Simulation summary

Compound, Space group, expt., Theory, Result
La2NiCu3, "Imm2, #44", -, r2SCAN, D_calc 7.21 g/cc; formation energy with respect to competing phases 10 meV per atom; cohesive energy E_c 4.24 eV atom⁻¹; density of states at the Fermi level 0.76 per eV per atom
gamma-MgH2, Pbcn, "MgH2 (rutile, P42/mnm): formation enthalpy -75 kJ/mol", r2SCAN, formation energy -0.26 eV atom⁻¹